Simulation summary

[PBEsol] La4SSe5 (Immm, no. 71), (100) facet, 6.5-Å-thick slab: WF = 4.08 eV
[PBEsol] CaZn2Sn2 (I4/mmm, no. 139): cell volume per atom = 22.8 Å³ per atom